Calculated properties

Q: What does r²SCAN+rVV10 give for Nd$_3$MnBi$_5$ (P6$_3$/mcm)?
A: The shear modulus G is 18 GPa and the E-modulus is 50 GPa.

Task: estimate the r²SCAN result for Zr4GaN2 (Cmcm).
Answer: shear modulus G 100 GPa and E-modulus 253 GPa

Q: What does r²SCAN give for Pt4Cu3Si (I4/mmm)?
A: The shear modulus G is 68 GPa and the E-modulus is 184 GPa.

Q: What does r²SCAN give for La$_3$Pt$_4$Zn$_4$ (Immm)?
A: The shear modulus G is 25 GPa and the E-modulus is 71 GPa.

Task: estimate the r²SCAN result for Pd$_4$SnAs (P2$_1$/m).
Answer: shear modulus G 19 GPa and E-modulus 55 GPa

Q: What does r²SCAN give for CeIrCu (Imma)?
A: The shear modulus G is 49 GPa and the E-modulus is 133 GPa.

Task: estimate the r²SCAN result for YZnPO (R-3m).
Answer: shear modulus G 62 GPa and E-modulus 156 GPa

Q: What does r²SCAN+rVV10 give for Hg$_4$CdGa$_2$Te$_8$ (I$\bar{4}$m2)?
A: The shear modulus G is 15 GPa and the E-modulus is 39 GPa.

Task: estimate the r²SCAN result for L12-ordered AgAu$_3$.
Answer: shear modulus G 20 GPa and E-modulus 58 GPa

Q: What does r²SCAN+rVV10 give for Ca$_3$PtSn$_3$ (C2/m)?
A: The shear modulus G is 32 GPa and the E-modulus is 80 GPa.

Task: estimate the r²SCAN result for AlBO$_3$ (Cc).
Answer: shear modulus G 37 GPa and E-modulus 89 GPa

Q: What does r²SCAN give for NdSe$_2$ (P2$_1$/c)?
A: The shear modulus G is 39 GPa and the E-modulus is 99 GPa.